{"formula": "Ni", "xc": "DFT-PBEsol", "remark": "doubtful", "elastic constant C11 [GPa]": 309.5, "observed": "C11 = 250 GPa (298 K)"}
{"formula": "tetragonal LiAgSe", "sg": "P4/nmm", "xc": "MACE-MPA-0 (machine-learned potential)", "elastic constant C11 [GPa]": 73.33, "elastic constant C12 [GPa]": 30.42, "elastic constant C13 [GPa]": 28.37, "elastic constant C33 [GPa]": 59.18, "elastic constant C44 [GPa]": -17.42, "highest zone-centre vibration of the computed cell [cm⁻¹]": 372.0}
{"formula": "cubic NbAg7", "sg": "Im-3m", "xc": "DFT-PBE", "remark": "doubtful: the cell is unstable against strain in DFT", "elastic constant C11 [GPa]": 83.32, "elastic constant C12 [GPa]": 104.2, "elastic constant C44 [GPa]": 23.57}
{"formula": "ilmenite AgSbO3", "xc": "CHGNet 0.3.0 (machine-learned potential)", "remark": "doubtful: the cell is unstable against strain in DFT", "elastic constant C11 [GPa]": 124.1, "elastic constant C12 [GPa]": 73.41, "elastic constant C13 [GPa]": 49.57, "elastic constant C33 [GPa]": 91.29, "elastic constant C44 [GPa]": -4.84}
{"formula": "rhombohedral PbHgSeTe", "sg": "R3m", "xc": "MACE-MPA-0 (machine-learned potential)", "elastic constant C11 [GPa]": -15.22, "elastic constant C12 [GPa]": 40.44, "elastic constant C13 [GPa]": 0.66, "elastic constant C33 [GPa]": 25.95, "elastic constant C44 [GPa]": -43.59}
{"formula": "cubic CoPd", "sg": "Pm-3m", "xc": "DFT-PBEsol", "remark": "doubtful: the cell is unstable against strain in DFT", "elastic constant C11 [GPa]": 150.6, "elastic constant C12 [GPa]": 233.9, "elastic constant C44 [GPa]": 127.6}
{"formula": "rhombohedral InAg4Cd2Sn", "sg": "R-3m", "xc": "PET-OMAD-S (machine-learned potential)", "elastic constant C11 [GPa]": 100.6, "elastic constant C12 [GPa]": 71.20, "elastic constant C13 [GPa]": 61.41, "elastic constant C33 [GPa]": 107.5, "elastic constant C44 [GPa]": 4.13}
{"formula": "cubic MoAg", "sg": "Pm-3m", "xc": "DFT-PBE", "remark": "doubtful: the cell is unstable against strain in DFT", "elastic constant C11 [GPa]": 60.26, "elastic constant C12 [GPa]": 228.7, "elastic constant C44 [GPa]": 114.7}
{"formula": "rhombohedral InBN2", "sg": "R3m", "xc": "DFT-PBE", "remark": "doubtful: the cell is unstable against strain in DFT", "elastic constant C11 [GPa]": -940.7, "elastic constant C12 [GPa]": 1267, "elastic constant C13 [GPa]": 102.1, "elastic constant C33 [GPa]": 503.5, "elastic constant C44 [GPa]": 20.54}
{"formula": "rhombohedral CaZnTe2", "sg": "R-3m", "xc": "PET-OMat-S (machine-learned potential)", "elastic constant C11 [GPa]": 53.53, "elastic constant C12 [GPa]": 49.37, "elastic constant C13 [GPa]": 29.40, "elastic constant C33 [GPa]": 74.82, "elastic constant C44 [GPa]": 8.45}
{"formula": "rhombohedral AgCoO2", "sg": "R-3m", "xc": "DFT-r2SCAN", "remark": "doubtful: the cell is unstable against strain in DFT", "elastic constant C11 [GPa]": 334.6, "elastic constant C12 [GPa]": 124.1, "elastic constant C13 [GPa]": 104.2, "elastic constant C33 [GPa]": 228.9, "elastic constant C44 [GPa]": -17.90}
{"formula": "trigonal Sn3C2Ge", "sg": "P3m1", "xc": "MACE-MPA-0 (machine-learned potential)", "elastic constant C11 [GPa]": 108.7, "elastic constant C12 [GPa]": 59.29, "elastic constant C13 [GPa]": 57.06, "elastic constant C33 [GPa]": 109.4, "elastic constant C44 [GPa]": -12.91}
{"formula": "cubic In", "sg": "Pm-3m", "xc": "PET-MAD-S 1.6 (machine-learned potential)", "elastic constant C11 [GPa]": 84.50, "elastic constant C12 [GPa]": 21.06, "elastic constant C44 [GPa]": -2.13}
{"formula": "cubic ScInSn", "sg": "F-43m", "xc": "DFT-PBE", "remark": "doubtful: the cell is unstable against strain in DFT", "elastic constant C11 [GPa]": 26.98, "elastic constant C12 [GPa]": 52.16, "elastic constant C44 [GPa]": -22.68}
{"formula": "trigonal CdHfSb2", "sg": "P3m1", "xc": "MACE-MPA-0 (machine-learned potential)", "elastic constant C11 [GPa]": 35.69, "elastic constant C12 [GPa]": 40.33, "elastic constant C13 [GPa]": 19.01, "elastic constant C33 [GPa]": 71.95, "elastic constant C44 [GPa]": 6.39}
{"formula": "cubic Nb3Sn", "sg": "Pm-3m", "xc": "DFT-PBEsol", "remark": "doubtful: the cell is unstable against strain in DFT", "elastic constant C11 [GPa]": 133.4, "elastic constant C12 [GPa]": 195.0, "elastic constant C44 [GPa]": 92.26}
{"formula": "tetragonal ZrNbO4", "sg": "P-4m2", "xc": "MACE-MPA-0 (machine-learned potential)", "elastic constant C11 [GPa]": 314.8, "elastic constant C12 [GPa]": 225.0, "elastic constant C13 [GPa]": 83.55, "elastic constant C33 [GPa]": 280.7, "elastic constant C44 [GPa]": -36.38}
{"formula": "CsCl-type PdMg", "sg": "Pm-3m", "xc": "EAM (force field)", "elastic constant C11 [GPa]": 93.05, "elastic constant C12 [GPa]": 102.1, "elastic constant C44 [GPa]": 72.27}
{"formula": "YNb3C3", "sg": "P-6m2", "xc": "PET-OMAD-S (machine-learned potential)", "remark": "doubtful: it relaxed to a cell whose proportions differ from the given one's by over 8%", "elastic constant C11 [GPa]": 199.6, "elastic constant C12 [GPa]": 241.9, "elastic constant C13 [GPa]": 117.2, "elastic constant C33 [GPa]": 156.2, "elastic constant C44 [GPa]": 35.68}
{"formula": "cubic NbMg", "sg": "Pm-3m", "xc": "DFT-PBEsol", "remark": "doubtful: the cell is unstable against strain in DFT", "elastic constant C11 [GPa]": 39.85, "elastic constant C12 [GPa]": 132.6, "elastic constant C44 [GPa]": 69.75}
{"formula": "tetragonal RbGaCuAs2", "sg": "P-4m2", "xc": "PET-MAD-S 1.6 (machine-learned potential)", "elastic constant C11 [GPa]": 54.62, "elastic constant C12 [GPa]": 17.15, "elastic constant C13 [GPa]": 22.73, "elastic constant C33 [GPa]": 79.30, "elastic constant C44 [GPa]": -203.0}
{"formula": "cubic CuAl2", "sg": "Fm-3m", "case": "in the PtAl2 lattice", "xc": "EAM (force field)", "elastic constant C11 [GPa]": 125.3, "elastic constant C12 [GPa]": 85.70, "elastic constant C44 [GPa]": -5.39}
{"formula": "tetragonal LaAlS3", "sg": "I-4m2", "xc": "DFT-PBEsol", "elastic constant C11 [GPa]": 134.6, "elastic constant C12 [GPa]": 58.55, "elastic constant C13 [GPa]": 35.06, "elastic constant C33 [GPa]": 124.3, "elastic constant C44 [GPa]": -4.29}
{"formula": "β-Ti", "xc": "DFT-PBEsol", "remark": "doubtful: the cell is unstable against strain in DFT", "elastic constant C11 [GPa]": 102.2, "elastic constant C12 [GPa]": 121.9, "elastic constant C44 [GPa]": 39.60}